First-principles data

Calculations on BaLaAgS3 [Cmcm] (-1.5% uniaxial strain along [001]) with r2SCAN+SOC yield an energy relative to the unstrained cell of 1.414 meV/atom and a uniaxial stress, positive in tension of -1.153 GPa.
Calculations on Ag2HgGeTe4 [I-42m] (+1% biaxial strain in the (100) plane) with rev-vdW-DF2 yield an energy relative to the unstrained cell of 0.582 meV/atom and a mean in-plane stress, positive in tension of 0.308 GPa.
Calculations on Ta5Rh intermetallic [P4/mmm] (-2% biaxial strain in the (001) plane) with PBEsol (remark: doubtful) yield an energy relative to the unstrained cell of 13.00 meV/atom.
Calculations on pyrite-type stannic oxide (+0.75% shear strain between [110] and [001]) with PET-MAD-S 1.6 (machine-learned potential) yield an energy relative to the unstrained cell of 0.228 meV/atom and a shear stress of 0.907 GPa.
With r2SCAN, we obtain for SnZrCl6 [R-3] (+1.6% uniaxial strain along [0001]) an energy relative to the unstrained cell of 0.505 meV/atom and a uniaxial stress, positive in tension of 0.364 GPa.
Calculations on Sn3Si2 (tin silicide) [Imm2] (+1% uniaxial strain along [010], other dimensions held) with HSE12s yield an energy relative to the unstrained cell of 1.021 meV/atom and a uniaxial stress, positive in tension of 1.158 GPa.
Calculations on beta-cristobalite silicon dioxide [I-42d] (+3% shear strain between [110] and [001]) with Tersoff (force field) yield an energy relative to the unstrained cell of 1.680 meV/atom and a shear stress of 1.139 GPa.
With BEEF-vdW, we obtain for In4Sb3Bi [P-43m] (+4.5% biaxial strain in the (001) plane, other dimensions held) an energy relative to the unstrained cell of 30.34 meV/atom and a mean in-plane stress, positive in tension of 2.540 GPa.
With r2SCAN, we obtain for Mg3ZnO4 (magnesium zinc oxide) [R-3m] (-1.6% uniaxial strain along [1-100]) an energy relative to the unstrained cell of 2.419 meV/atom and a uniaxial stress, positive in tension of -5.025 GPa.
Calculations on Al4P2AsSb [Amm2] (+0.75% biaxial strain in the (001) plane) with GFN1-xTB (tight binding) yield an energy relative to the unstrained cell of 0.661 meV/atom and a mean in-plane stress, positive in tension of 0.639 GPa.
With r2SCAN+SOC, we obtain for Ag4Au2TaNbS8 [P-4m2] (-3% biaxial strain in the (001) plane) an energy relative to the unstrained cell of 9.981 meV/atom and a mean in-plane stress, positive in tension of -2.092 GPa.
Calculations on wurtzite cadmium(II) oxide [P63mc] (+3% biaxial strain in the (10-10) plane) with PBEsol yield an energy relative to the unstrained cell of 6.998 meV/atom and a mean in-plane stress, positive in tension of 2.432 GPa.
With PBEsol+SOC, we obtain for tungstic oxide [Pm-3m] (+2.4% biaxial strain in the (111) plane) an energy relative to the unstrained cell of 14.71 meV/atom and a mean in-plane stress, positive in tension of 7.134 GPa.
Calculations on Mg2ZnO3 (magnesium zinc oxide) [I4/mmm] (-1.6% uniaxial strain along [001]) with r2SCAN yield an energy relative to the unstrained cell of 1.972 meV/atom and a uniaxial stress, positive in tension of -4.151 GPa.
With PET-OMat-S (machine-learned potential), we obtain for HgCu2GeS2Te2 [C2] (-1% biaxial strain in the (010) plane) an energy relative to the unstrained cell of 0.917 meV/atom and a mean in-plane stress, positive in tension of -0.609 GPa.
Calculations on BaHfBi2 intermetallic [R-3m] (+1% biaxial strain in the (0001) plane) with PET-OMat-S (machine-learned potential) yield an energy relative to the unstrained cell of 1.273 meV/atom and a mean in-plane stress, positive in tension of 0.577 GPa.
With PBEsol, we obtain for ZnSr2O2Br2 [C2/m] (-0.5% biaxial strain in the (100) plane) an energy relative to the unstrained cell of 0.226 meV/atom and a mean in-plane stress, positive in tension of -0.343 GPa.
Calculations on pyrite-type SiN2 (-2.4% biaxial strain in the (001) plane) with PBEsol yield an energy relative to the unstrained cell of 23.73 meV/atom and a mean in-plane stress, positive in tension of -22.91 GPa.
With PBEsol, we obtain for K2AgSb (potassium silver antimonide) [Cmcm] (-2.25% uniaxial strain along [100], other dimensions held) an energy relative to the unstrained cell of 2.172 meV/atom and a uniaxial stress, positive in tension of -0.961 GPa.
With PBEsol, we obtain for Cs3H2F [Immm] (+1.5% biaxial strain in the (001) plane, other dimensions held) an energy relative to the unstrained cell of 1.285 meV/atom and a mean in-plane stress, positive in tension of 0.461 GPa.
With PBEsol, we obtain for TaAsO5 [P4/nmm] (-3.6% uniaxial strain along [110], other dimensions held) an energy relative to the unstrained cell of 11.99 meV/atom and a uniaxial stress, positive in tension of -8.446 GPa.
With PET-MAD-S 1.6 (machine-learned potential), we obtain for Cu4Si (copper silicide) [I4/m] (+2.25% uniaxial strain along [001], other dimensions held) an energy relative to the unstrained cell of 3.043 meV/atom and a uniaxial stress, positive in tension of 3.528 GPa.
With rVV10, we obtain for Hf2ZrSSe5 [P3m1] (-1.5% uniaxial strain along [11-20]) an energy relative to the unstrained cell of 1.958 meV/atom and a uniaxial stress, positive in tension of -1.666 GPa.
Calculations on wurtzite GaN [P63mc] (-2% biaxial strain in the (10-10) plane) with Tersoff (force field) yield an energy relative to the unstrained cell of 10.72 meV/atom and a mean in-plane stress, positive in tension of -7.683 GPa.
Calculations on Ba2BiNbO6 (barium bismuth niobium oxide) [R-3] (+2% biaxial strain in the (0001) plane, other dimensions held) with r2SCAN yield an energy relative to the unstrained cell of 12.05 meV/atom and a mean in-plane stress, positive in tension of 5.822 GPa.
With r2SCAN, we obtain for InGa3As4 (indium gallium arsenide) [Pmm2] (+0.5% biaxial strain in the (010) plane) an energy relative to the unstrained cell of 0.546 meV/atom and a mean in-plane stress, positive in tension of 0.721 GPa.
With PET-MAD-S 1.6 (machine-learned potential), we obtain for SnSi7 [P3m1] (+1.2% biaxial strain in the (0001) plane) an energy relative to the unstrained cell of 3.462 meV/atom and a mean in-plane stress, positive in tension of 2.085 GPa.
With HSE06, we obtain for MnCo intermetallic [Pm-3m] (+1.2% biaxial strain in the (110) plane) (remark: doubtful) an energy relative to the unstrained cell of -9.752 meV/atom and a mean in-plane stress, positive in tension of -0.436 GPa.
With r2SCAN+D3(BJ), we obtain for ZrHf2S2Se4 [C2/m] (-2% biaxial strain in the (001) plane) an energy relative to the unstrained cell of 5.116 meV/atom and a mean in-plane stress, positive in tension of -1.751 GPa.
With r2SCAN, we obtain for Bi2CaBaO4I2 [Amm2] (+2% biaxial strain in the (001) plane) an energy relative to the unstrained cell of 6.314 meV/atom and a mean in-plane stress, positive in tension of 2.099 GPa.
With PET-OMat-S (machine-learned potential), we obtain for Sc4HfTiIr6 [C2/m] (+1% biaxial strain in the (100) plane) an energy relative to the unstrained cell of 2.837 meV/atom and a mean in-plane stress, positive in tension of 2.669 GPa.
Calculations on CaPdF6 (calcium palladium fluoride) [Fm-3m] (+3% biaxial strain in the (111) plane, other dimensions held) with vdW-DF-cx yield an energy relative to the unstrained cell of 10.96 meV/atom and a mean in-plane stress, positive in tension of 3.049 GPa.